Computed values

Q: What does GGA-PBEsol give for TaCrN2 (P3m1, #156)?
A: The density of states within about 0.4 eV of the Fermi level is 0.549 states/eV per atom, the spin polarisation near the Fermi level is -10.81 % and the largest spin moment on one atom is 1.121 μB.

Task: estimate the r²SCAN result for an atomically thin sheet of BiSb3S3Te3 (remark: doubtful).
Answer: electron affinity 4.62 eV

Q: What does PBE+D3(BJ) give for CdZn4S3Te2 (R3m, #160)?
A: The lowest optical phonon at the zone centre (negative if imaginary) is -85.59 cm⁻¹.

Task: estimate the PET-OMAD-S (machine-learned potential) result for AuSbTe2 (R3m, #160) (remark: without LO-TO splitting).
Answer: highest zone-center phonon 137 cm-1

Task: estimate the PBE+D3(BJ) result for a sheet of ZnAl2S4 (R3m) (2 layers) (remark: doubtful).
Answer: work function 3.04 eV

Q: What does DFT-LDA give for the (001) surface of WMo2Si6 (C222) (19.7 Å film)?
A: The work function is 4.32 eV.

Q: What does PET-OMat-S (machine-learned potential) give for Ta2WMo2 (Cm, #8) (remark: without LO-TO splitting)?
A: The highest zone-center phonon is 223 cm-1.

Task: estimate the GGA-PBEsol result for a neutral vacant Te site (Va_Te) (site 2 of 2) in ScTe (scandium monotelluride) (P6_3/mmc, #194) (32-atom host supercell, Te-rich regime).
Answer: formation energy 3.57 eV

Task: estimate the GGA-PBE result for the (11-20) surface of Pb3C2Ge (P3m1, #156) (film 8.0 angstroms in thickness).
Answer: mean distance to the nearest neighbour 2.320 Å, distance between the film's outermost nuclei 6.623 Å and shortest distance between two atoms 2.222 Å

Task: estimate the optB88-vdW result for a neutral Al interstitial (Al_i) in GaAlN2 (Cm, #8) (36-atom host supercell).
Answer: net spin moment of the cell 1 μB and largest spin moment on one atom 0.215 μB

Task: estimate the MACE-MPA-0 (machine-learned potential) result for Pt3SiGe (Cmcm, #63).
Answer: transverse speed of sound in a polycrystal 1.969 km/s and elastic Debye temperature 262.4 K

Q: What does GGA-PBE give for AlIn3P2As2 (P1, #1)?
A: The electron effective mass is 0.04 m_e.

Q: What does GGA-PBEsol give for NiO2 (nickel dioxide) (I4/m, #87)?
A: The lattice constant a is 9.414 Å, the lattice constant c is 2.815 Å, the density is 4.830 g/cm³, the mean distance to the nearest neighbour is 1.843 Å and the shortest distance between two atoms is 1.827 Å.

Q: What does DFT-LDA give for Cu2TeSe (P-6m2, #187)?
A: The density of states within about 0.2 eV of the Fermi level is 0.565 states/eV per atom.

Q: What does HSE06@PBE give for the (11-20) surface of GaAlP2 (R3m, #160) (film 5.8 angstroms in thickness)?
A: The ionization potential is 6.00 eV.

Task: estimate the GGA-PBE result for the (100) surface of MgCd2Zn3O6 (C2, #5) (film 15.2 angstroms in thickness).
Answer: mean distance to the nearest neighbour 2.002 Å, distance between the film's outermost nuclei 13.51 Å and shortest distance between two atoms 1.874 Å